Calculated properties

Crystal  System  Theory  Remark  Result
amorphous indium gallium magnesium oxide (In:Ga:Mg = 1:1:1 in atomic ratio) with interstitial hydrogen  structure 2, 154 atoms per cell  HSE06 (relaxed in HSE06) + transition-state theory with r²SCAN prefactors  a learned potential made the glass; the activation energy is too high, to judge by measurements on In-Ga-Zn oxides  log10 of the defect's diffusivity in cm²/s (charge +1, at 100 °C) -15.0; log10 of the defect's diffusivity in cm²/s (charge +1, at 200 °C) -12.4; log10 of the defect's diffusivity in cm²/s (charge +1, at 300 °C) -10.8; log10 of the defect's diffusivity in cm²/s (charge +1, at 400 °C) -9.6
α-cristobalite SiO2(101) with 4.9 single silanols per nm²  band of the bend of OH bonded to Hf (mixed with the bend of OH bonded to Hf and Si; one mode per cell) at the reacting site after the step Hf-O-H* + SiCl4 → Hf-O-SiCl3* + HCl (earlier: HfCl4 binds at O-H and loses Cl as HCl, then H2O replaces the grafted group's Cl with OH, releasing HCl (three times)), 1.6 nm² cell  r²SCAN+rVV10  such values missed their lab check in r2SCAN+rVV10; the product may have lower forms; less sure, as it couples to atoms that were held  harmonic wavenumber 511 cm-1